- ThCuSiTe (space group P4/nmm): DFT-r2SCAN computed band gap 0.00 eV
- Rb4NaLu3Ta2O12 (space group P21): r2SCANh computed band gap 4.84 eV
- In2W3O12 (space group Pm): DFT-HSE06 computed band gap 5.77 eV
- RbTlCu₂Ge₂S₆ (space group P4cc): DFT-HSE06 computed band gap 2.84 eV
- GaSb-I: G0W0 with spin-orbit coupling computed band gap 0.70 eV; vs observed: band gap 0.72 eV (sphalerite, at Γ)
- Ag₂MgGeTe₄ (space group I4̄): DFT-HSE06 computed band gap 1.15 eV
- MgSe (space group Cmcm): DFT-HSE06 computed band gap 2.66 eV; vs observed: MgSe (zinc blende, F-43m): band gap 4.05 eV (300 K)
- TiMo3N4 (space group P63mc): DFT-r2SCAN computed band gap 0.00 eV
- CsB₂PO₆ (space group C2/c): DFT-HSE06 computed band gap 7.05 eV
- Cs2MgTe2 (space group Cmc21): DD-r2SCANH with spin-orbit coupling computed band gap 2.90 eV
- CdP2 (space group I4122): DFT-r2SCAN computed band gap 0.99 eV; vs observed: CdP2 (phase not stated): band gap 2.02 eV
- BaPdSc₄O₄(OH)₈ (space group P1̄): DFT-HSE06 computed band gap 3.47 eV